Simulation summary

compound, functional, result
fourfold-coordinated vacancy adjacent to Mg in HfO2 at Δμ(O) = −3 eV, "VASP (PBEsol, Makov-Payne)", defect relaxation energy for the first captured electron 1.09 eV; optical trap depth of the first electron 2.17 eV
fourfold-coordinated vacancy in ZrO2 at Δμ(O) = −2 eV, HSE06, defect relaxation energy for the first captured electron 1.18 eV; optical trap depth of the first electron 3.24 eV; U_eff 0.373 eV; Eb 0.000 eV
fourfold-coordinated vacancy adjacent to Mg in Y2O3 at Δμ(O) = −4.5 eV, "VASP (PBEsol, Makov-Payne)", defect relaxation energy for the first captured electron 0.866 eV; optical trap depth of the first electron 2.24 eV; Eb 1.39 eV